DFT results

compound; space group; method; B0 [GPa]
orthorhombic Ga3AlAs3Sb; #38; GFN1-xTB (tight binding); 58